[DFT-r2SCAN] Cu in No. 225, W_Cu-N_i pair, supercell of 108 sites, pair distance 4.10 Å, 1 shared host neighbour, N with 6 neighbouring Cu: nearest N–Cu separation = 1.89 Å